First-principles data

[TPSSh] BaSrS12 (C2) (remark: doubtful: it includes the strain energy of another functional's geometry): mixing enthalpy with respect to C2/c BaS6 and C2/c SrS6 = -0.541 meV atom⁻¹